orthorhombic NiFe3P2(100) surface (Pmn2_1), 5.3 Å slab by DFT-PBEsol => work function Φ 4.8 eV
orthorhombic ordered Ge0.5Si0.5O2(100) surface (Pmn2_1), 4.2 Å slab by PBE+D3(BJ) (remark: doubtful: it includes the strain energy of another functional's geometry) => surface energy per unit area 2.4 J/m^2
orthorhombic IrVO4(100) surface (Cmmm), 6.3 Å slab by DFT (LDA) => work function Φ 6.4 eV
CuAu-ordered GaAlN2 (P-4m2), Si substituting for N, 25% Si by revPBE => calculated energy gap between occupied and unoccupied states 0.000 eV
Ga4As3Sb (R3m), neutral Sb vacancy, 32-atom cell by PBE+rVV10L (remark: doubtful) => net spin magnetisation per cell 0.476 Bohr magnetons, max. atomic spin moment ms 0.061 Bohr magnetons
Hf2NbN3 (Immm), (001) surface, 9.5 Å film by DFT-PBEsol => surface energy per unit area 3.0 J/m^2
monoclinic ordered Sn0.5Ge0.5S0.5Te0.5 (Cm) by DFT-PBE => transverse sound velocity vt of the polycrystalline aggregate 1.907 km s⁻¹, θD from elastic constants 209.3 K
cubic PbAg(110) surface (Pm-3m), 10.4 Å slab by WC (remark: doubtful: it includes the strain energy of another functional's geometry) => surface energy per unit area 0.6 J/m^2